{"formula": "Os3Au/Os(0001), 275 °C, 1000 Pa", "xc": "VASP (RPBE)", "lowest exchange energy with the second layer [eV]": 2.19, "barrier of O + H [eV]": 1.48, "barrier of OH + H [eV]": 1.12, "log10 of the cleaning time in seconds": 0.90}
{"formula": "palladium on the (111) face of iridium at 90 °C", "xc": "VASP (RPBE)", "lowest exchange energy with the second layer [eV]": 0.57, "desorption temperature [K]": 322, "CO coverage [ML]": 0.49}
{"formula": "Pt3In-covered Re(0001) subjected to +2% strain at T = 250 °C", "xc": "VASP (RPBE)", "lowest exchange energy with the second layer [eV]": 1.17, "CO adsorption energy [eV]": -0.859, "M-CO stretch of atop CO [cm⁻¹]": 427, "C-O stretch of atop CO [cm⁻¹]": 2047}
{"formula": "Pt3Au/Ru(0001) at −1% strain, 200 °C", "xc": "VASP (RPBE)", "lowest exchange energy with the second layer [eV]": 0.90, "M-CO stretch of atop CO [cm⁻¹]": 460, "C-O stretch of atop CO [cm⁻¹]": 2075, "desorption temperature [K]": 255, "CO coverage [ML]": 0.002}
{"formula": "Au3Pd on gold (111) with an interlayer of palladium at a temperature of 400 °C and a pressure of 10000 Pa", "xc": "VASP (RPBE)", "lowest exchange energy with the second layer [eV]": 0.22, "barrier of O + H [eV]": 0.96, "barrier of OH + H [eV]": 0.57, "log10 of the cleaning time in seconds": -3.85}
{"formula": "Pt/Ni/Ru(0001) at 200 °C", "xc": "VASP (RPBE)", "lowest exchange energy with the second layer [eV]": 0.29, "M-CO stretch of atop CO [cm⁻¹]": 456, "C-O stretch of atop CO [cm⁻¹]": 2074, "desorption temperature [K]": 272, "CO coverage [ML]": 0.007}
{"formula": "Ir/Re/Ru(0001) surface (T = 45 °C, p = 100 Pa)", "xc": "RPBE", "lowest exchange energy with the second layer [eV]": 0.34, "barrier of OH + H [eV]": 0.51}
{"formula": "Pt3Sn/Ru(0001), 170 °C, 200 Pa", "xc": "VASP (RPBE)", "lowest exchange energy with the second layer [eV]": 1.06, "barrier of OH + H [eV]": 0.75, "log10 of the cleaning time in seconds": 2.88}